Formula & System & Method & Remark & Ionisation energy [eV] \\
\hline
TlI & sheet, +1.5% biaxial strain in its plane & LAK & - & 5.5 \\
WSeTe & sheet, +1% uniaxial strain along a shortest lattice vector & PBEsol & - & 4.9 \\
SnHgBi4Te8 & two-dimensional crystal & PBEsol+D3(BJ) & doubtful & 5.3 \\
CaMg2Br6 & two-dimensional crystal & HSE06 & - & 8.2 \\
ordered W0.5Mo0.5O3 & two-dimensional crystal & HSE03 & doubtful & 9.2 \\
ordered PbS0.5Se0.5 & two-dimensional crystal & HSE06 & doubtful & 4.6 \\
BiAsS3 & sheet & revPBE & - & 5.8 \\
ordered WSe1.5S0.5 & two-dimensional crystal, +4.8% biaxial strain in its plane & PBEsol & doubtful & 5.1 \\
magnesium iodide (MgI2) & two-dimensional crystal, -1.6% uniaxial strain in its plane, at right angles to a shortest lattice vector & HSE06@PBE & - & 6.8 \\
zirconium diselenide (ZrSe2) & two-dimensional crystal & HSE06@PBE & - & 6.1 \\
CrGaBr6 & two-dimensional crystal & r2SCAN & - & 7.2 \\
Pd2TeSeS2 & two-dimensional crystal & r2SCAN & doubtful & 5.4 \\
In3GaTe2Se2 & two-dimensional crystal, +2% uniaxial strain in its plane, at right angles to a shortest lattice vector, other dimensions held & HSE06 & - & 6.1 \\
SnGeSe4 & sheet, +2.4% biaxial strain in its plane & SCAN & - & 6.2 \\
Bi3SbTe6 & two-dimensional crystal & LDA & - & 5.4 \\
ZnSnBr6 & two-dimensional crystal & PBE+D3(BJ) & - & 6.8 \\
GeSb2Te4 & sheet & PBEsol & doubtful: the k-points may have missed a band edge, or a crossing of bands & 4.6 \\
NbOBrI & two-dimensional crystal, -0.75% biaxial strain in its plane & PBE & - & 5.5 \\
WMoSe3Te & two-dimensional crystal & r2SCAN & doubtful & 5.5 \\
copper aluminum telluride (CuAlTe2) & two-dimensional crystal & PW91 & - & 4.5 \\
ordered GaSe0.25S0.75 & two-dimensional crystal, -0.8% uniaxial strain in its plane, at right angles to a shortest lattice vector & HSE06@PBE & doubtful & 6.6 \\
molybdenum ditelluride (MoTe2) & two-dimensional crystal, +0.8% uniaxial strain in its plane, at right angles to a shortest lattice vector & LDA & - & 5.1 \\
ordered In0.5Ga0.5Se & two-dimensional crystal, +1.5% biaxial strain in its plane & rev-vdW-DF2 & doubtful & 6.1 \\
SnGeHf2O6 & two-dimensional crystal, +0.5% biaxial strain in its plane & r2SCAN & doubtful & 6.2 \\
tungsten telluride (WTe2) & two-dimensional crystal & PBE & - & 4.7 \\
Hf2N2ClBr & two-dimensional crystal & r2SCAN & doubtful & 6.8 \\
Bi2O2ClBr & two-dimensional crystal & HSE06 & - & 7.9 \\
CdMgCl4 & sheet & PBE & - & 8.0 \\
B2PN & two-dimensional crystal, +3% biaxial strain in its plane & AM05 & - & 5.3 \\
SnSSe & two-dimensional crystal & LDA & doubtful & 6.4 \\
calcium chloride (CaCl2) & two-dimensional crystal, -1.2% biaxial strain in its plane & HSE06 & - & 9.2 \\
Tl4O3 & two-dimensional crystal, +1% biaxial strain in its plane & PBEsol & - & 4.7 \\